DFT results

## NbS (P3m1), Sn substituting for Nb, 1 in 18
SCAN+rVV10 results
remark: doubtful: it includes the strain energy of another functional's geometry
ΔE_sub: 3.72 eV

## tetragonal In3S4 (I4_1/amd, tetragonal), vanadium replacing indium (6-fold site), 1 out of 12
mBEEF results
remark: doubtful: it includes the strain energy of another functional's geometry
ΔE_sub: -1.98 eV

## 6H-SiC (P6_3mc, hexagonal), molybdenum replacing silicon (Mo_Si) (site 3 of 3), 1 out of 24
HSE06 hybrid DFT results
remark: doubtful: it includes the strain energy of another functional's geometry
ΔE_sub: 4.11 eV

## NaHgPO4 (Cmcm), S substituting for O (site 2 of 2), 1 in 16
HSE06 hybrid DFT results
remark: doubtful: it includes the strain energy of another functional's geometry
ΔE_sub: 3.03 eV

## monoclinic Sb4SeTe5 (Cm, monoclinic), iodine replacing tellurium (I_Te) (site 3 of 5), 1 out of 15
DFT-LDA results
remark: doubtful: it includes the strain energy of another functional's geometry
ΔE_sub: -0.41 eV

## Rh2NiZn3 (P-3m1), Al substituting for Zn (next to 1 Ni, 7 Rh and 6 Zn), 1 in 18
r2SCAN meta-GGA results
ΔE_sub: -1.65 eV

## 2H-InAs, gold replacing indium (Au_In), 1 out of 18
optB88-vdW results
remark: doubtful: it includes the strain energy of another functional's geometry
ΔE_sub: 1.57 eV

## rhombohedral Au5Sn (R32, rhombohedral), calcium replacing tin (Ca_Sn), 1 out of 4
DFT (PBEsol) results
remark: doubtful
ΔE_sub: -1.60 eV

## tetragonal Cu2ZnSnSe4 (I-42m, tetragonal), antimony replacing selenium (Sb_Se), 1 out of 16
WC results
remark: doubtful: it includes the strain energy of another functional's geometry
ΔE_sub: 1.27 eV

## CuAu-ordered CuInS2 (P-4m2), Te substituting for In, 1 in 8
DFT (PBEsol) results
ΔE_sub: 2.87 eV

## HfGa7 (Fm-3m), Pb substituting for Ga (next to 12 Ga), 1 in 28
DFT (PBEsol) results
ΔE_sub: 0.75 eV

## trigonal Mg3Ir2ZnSi2 (P3m1, trigonal), manganese replacing magnesium (Mn_Mg) (next to 4 Ir, 4 Mg and 3 Si), 1 out of 12
PET-OMat-S (machine-learned potential) results
ΔE_sub: 0.76 eV